Calculated properties

α-Ti (P63/mmc) / DFT (PBEsol) / bulk modulus: 119 GPa; vs observed: bulk modulus 110 GPa (polycrystal, 99.0% Ti, annealed bar)
diphosphorus triselenide (P-3m1) / r2SCAN+D4 / calculated smallest direct gap: 0.517 eV